First-principles data

[TPSS] CoNiSi₂ (cobalt nickel silicide) [Pmm2]: density of states within about 0.2 eV of the Fermi level = 0.308 states/eV per atom, mean Fermi velocity = 4.506 10⁵ m/s, spin polarisation near the Fermi level = -22.06 %, largest spin moment on one atom = 0.382 μB
[GGA-PBEsol] InAsNi2O6 [R3], on the lattice of InSbNi2O6: net magnetic moment = 0.00 μB per atom
[WC] ordered Ta₀.₅Nb₀.₅N [Imm2] (remark: doubtful): density of states within about 0.2 eV of the Fermi level = 0.067 states/eV per atom
[GGA-PBEsol] cubic Na₂MoO₄, +1% uniaxial strain along [001], other dimensions held: hole mass (harmonic mean over directions) = 5.808 m_e, energy relative to the unstrained cell = 0.381 meV/atom, uniaxial stress, positive in tension = 0.953 GPa
[GGA-PBEsol] ordered W₀.₅Mo₀.₅N [P3̄m1] (remark: doubtful: it includes the strain energy of another functional's geometry): formation energy = -0.71 eV per atom
[GFN1-xTB (tight binding)] ordered Ga₀.₅Al₀.₅P [P4̄m2]: lowest optical phonon at the zone centre (negative if imaginary) = 105.8 cm⁻¹
[WC] PbSnSb₂ (lead tin antimonide) [P6̄m2] (remark: doubtful: it includes the strain energy of another functional's geometry): formation energy = 0.14 eV per atom
[PBE+D3(BJ)] CdSnPAs [R3m]: shear modulus (Hill average) = 20.33 GPa, Young's modulus (Hill average) = 54.00 GPa, elastic constant C11 = 89.74 GPa, elastic constant C12 = 47.23 GPa, elastic constant C13 = 27.58 GPa, elastic constant C33 = 89.42 GPa
[GGA-PBEsol] ordered Ta₀.₅Nb₀.₅O₂ [Cmmm], at 6 GPa: lattice constant a = 6.924 Å, lattice constant b = 6.930 Å, lattice constant c = 2.851 Å, density = 8.201 g/cm³, mean distance to the nearest neighbour = 1.993 Å, shortest distance from O to its first shell of neighbours = 1.985 Å
[PBE+D3(BJ)] AsVSe₄ [P6̄m2]: density = 5.859 g/cm³, mean distance to the nearest neighbour = 2.575 Å, lattice constant a = 3.354 Å, lattice constant c = 12.86 Å, mean distance from the As site to its 6 nearest neighbours = 2.650 Å
[GGA-PBE] ordered Hf₀.₅Ti₀.₅Sn₀.₅Si₀.₅O₄ [I4̄m2], at 16 GPa: hole mass (harmonic mean over directions) = 1.361 m_e
[SevenNet-0 (machine-learned potential)] Cu₃V₂Sb₄ (copper vanadium antimonide) [P6₃/mmc], -2.25% uniaxial strain along [1-100]: energy relative to the unstrained cell = 2.860 meV/atom, uniaxial stress, positive in tension = -2.175 GPa
[GGA-PBEsol] Sr2AlNbO6 [P4/mmm], -1% biaxial strain in the (100) plane: energy relative to the unstrained cell = 3.007 meV/atom, mean in-plane stress, positive in tension = -3.886 GPa
[HSE06@PBE] ZnSiN2 [P3m1], +1.6% uniaxial strain along [1-100]: computed band gap = 2.12 eV
[PBE0] Hg₂ZnSe₃ (mercury zinc selenide) [I4̄m2]: computed smallest direct gap = 0.827 eV
[GGA-PBE] GeTiO₄ [Cmmm]: transverse speed of sound in a polycrystal = 4.878 km/s, elastic Debye temperature = 743.1 K